Computed values

We ran r²SCAN on Na2LiRhCl6 in R3, No. 146 (under uniaxial strain of +1.6% in the [0001] direction) and found that its average volume per atom is 24 Å3/atom. We ran PET-OMat-S (machine-learned potential) on Al2Te3 in Cc, No. 9 (at 0.5 GPa) and found that its average volume per atom is 32 Å3/atom. We ran BEEF-vdW on TiMo3S6Te2 in P3m1, No. 156 and found that its average volume per atom is 21 Å3/atom. When IrTiCu6 in P4/mmm is calculated with r²SCAN, the average volume per atom is 13 Å3/atom.